Simulation summary

cubic SrRuO3 in Pm-3m, at 2.5 GPa
functional: PBE
remark: doubtful
total magnetic moment per atom: 0.3 μB/atom
experiment: SrRuO3 (orthorhombic) at ambient pressure: saturation moment per atom 0.28 μB (low temperature)

BaCo2SbAsO8 in No. 146, lattice fixed to that of BaCo2AsPO8
functional: revPBE
total magnetic moment per atom: 0.5 μB/atom

W3ReS4Se4 in No. 187
functional: LDA
total magnetic moment per atom: 0.0 μB/atom

Fe2Mn3Ni3 in No. 115, lattice fixed to that of Fe2Pt3Ni3
functional: SCAN
total magnetic moment per atom: 2.4 μB/atom